Simulation summary

PBEsol gives Cl on the Ni site at the (111) twin boundary in MnP-type NiSi (0.88 solute atoms per nm²) (remark: not checked against measurements) a segregation energy relative to the equivalent site in bulk NiSi (negative if bound), most stable site of -1.76 eV.